Computed values

With DFT (PBEsol), we obtain for a slab model of the (110) surface of indium gallium arsenide InGaAs2 (about 8 Å thick, with phosphorus in place of the outermost arsenic) a calculated lowest direct bandgap of 1.090 eV.

Calculations on a (0 1 0)-oriented surface of titanium gallium fluoride TiGa2F8 (C2/m, No. 12) (slab thickness = 6.9 Å) with HISS+SOC yield a calculated lowest direct bandgap of 5.203 eV.